First-principles data

r²SCAN gives Al6Ca2Sr (#191) a λ_dip (reflectance) of 460 nm and a reflectivity at the dip of 47 %.